Simulation summary

1. a-SiO2 surface at a coverage of 4.1 OH/nm², band of the umbrella of CH3 bonded to Si (2 modes per cell) at the reacting site after the step O-H* + SiMe3(OMe) → O-SiMe2(OMe)* + CH4, 1.5 nm² cell: r2SCAN+rVV10 (remark: such values missed their lab check in r2SCAN+rVV10; one small patch, and a learned potential made the glass; the product may have lower forms) harmonic band position averaged over modes with intensities as weights 1280 cm⁻¹, harmonic wavenumber after deuteration (H → D) 1021 cm⁻¹
2. insertion channel of the gas-phase SiHCl + SiCl(CH3)3 reaction leading to CH3SiHClSiCl(CH3)CH3: transition-state theory with Eckart tunneling on PBE0-D3(BJ)//ωB97X-D3(BJ) (remark: the same calculation in ωB97M-V missed its lab check on rates; may be far slower at low pressure) log10(k∞/cm³ molecule⁻¹ s⁻¹) at 100 °C -21.0, log10(k∞/cm³ molecule⁻¹ s⁻¹) at 200 °C -19.7, log10(k∞/cm³ molecule⁻¹ s⁻¹) at 300 °C -18.9, log10(k∞/cm³ molecule⁻¹ s⁻¹) at 400 °C -18.3
3. 4H-SiC (#186), interstitial tantalum atom, 4H polytype, charge +3: HSE06 (remark: from a small supercell, whose images affect the defect strongly) Ta–C distance (4th to 5th nearest C atoms) 2.31 angstrom, Ta–C stretching force constant for the 4th to 5th nearest C atoms 4.5 eV/Å², interatomic distance r(Ta–Si) to the 2nd through 3rd closest Si atoms 2.41 angstrom, radial force constant kr between Ta and each of the 2nd to 3rd closest neighbouring Si atoms 13.3 eV/Å², Ta–Si distance (4th to 5th nearest Si atoms) 2.48 angstrom, Ta–Si stretching force constant for the 4th to 5th nearest Si atoms 11.2 eV/Å²
4. Si(100)-2×1 with the dangling bond of every dimer atom saturated by one H, etch step (*Si)2(*SiH)SiH + F2(g) → (*Si)2SiHF + *SiHF (F2 breaking the Si-Si dimer bond; biaxially strained by +2%), 1.23 nm² cell: rev-vdW-DF2//r2SCAN+rVV10 (remark: not checked against measurements) product energy relative to the separated reactants -7.52 eV, reaction energy ΔE at the best site identified (product minus isolated reactants) -7.61 eV
5. interstitial N near the a-Al2O3/a-InGaZn4O7 interface, 1.7 Å into the amorphous InGaZn4O7 from interface 1, bonded to 1 Al + 2 O at charge +3, bonded to 1 O + 3 Zn at charge -1: HISS (remark: one site in one model; a metastable level in HSE06; the glass itself may hold the carrier; not converged with the cell's size; its depth differs with its charge; the same calculation in HSE06 missed its lab check) trap energy ET − EV for the +2/+1 transition, with respect to the a-InGaZn4O7 valence band 3.34 eV
6. Ge, defect pair of a substitutional nitrogen impurity and a substitutional carbon impurity, at the measured lattice, charge 0, spin 1/2, about C3v symmetry, nucleus: C with 3 Ge at 1.99 Å, part of the defect and with the most spin: r2SCAN on HSE06 geometries Voronoi spin population of the atom 0.627 electrons
7. reaction Cu(dmap)* → Cu* + dmap* on Al/Cu-terminated θ-CuAl2(101), dmap: 1-dimethylamino-2-propoxide: RPBE//rev-vdW-DF2 Ea from the adsorbed reactant 0.31 eV
8. C–C bond cleavage in C2* to give 2 C* on Rh(100): harmonic transition-state theory on r2SCAN+rVV10//rev-vdW-DF2 (remark: the same calculation in rev-vdW-DF2 missed its lab check on barriers) log10 k_fwd (s⁻¹) at 200 °C 4.3, log10 k_fwd (s⁻¹) at 300 °C 5.7, log10 k_fwd (s⁻¹) at 400 °C 6.7, log10(k_rev/s⁻¹) at 300 °C, per site at unit coverages -11.7
9. gaseous Ru(NH2)2Cl4: r2SCAN-D4//ωB97X-D3(BJ) (remark: the singlet is spin-contaminated, so the true gap may be twice this; spin-contaminated; a species has a lower, rearranged form) ΔEST (singlet minus triplet) 2.5 kJ mol⁻¹
10. elementary step SiIN(CH3)2* → N(CH3)2* + SiI* over Mo/Si-terminated MoSi2(110) (tetragonal phase): harmonic transition-state theory on rev-vdW-DF2 (remark: this method missed its lab check on barriers) log10(k_rev/s⁻¹) at 300 °C, per site at unit coverages 5.9
11. Nb2O5 glass, reaction Nb-O + HCl → Nb-Cl + H-O of one molecule with one Nb-O bond, at one 2.09 Å bond picked for a low transition state, with the attacked Nb bonded to 5 O, and the leaving O to 2 Nb at an angle of 127° to the bond: PBE0-D3(BJ) on r2SCAN+rVV10 geometries (remark: a learned potential made the glass) calculated HOMO–LUMO gap at Γ of the initial molecule-free cell 5.09 eV
12. the aqueous cleavage of the Si-O bond of SiF3-OGa(OH)2(H2O) (a cluster model of a silicate of Ga) by HF, 3 further explicit waters, etchant at 1 mol/L, associative path: r2SCAN-D4/SMD//B3LYP-D4 (remark: this method missed its lab check; the change with temperature is unreliable; the metal has fewer neighbors than in many solids, so may react far more easily than its film; the metal may hold too few waters; forms with a further bridge, which can be much lower, were left out) log10 of the pseudo-first-order Eyring rate constant per bond in s⁻¹ at 80 °C and 1 mol/L etchant 7.7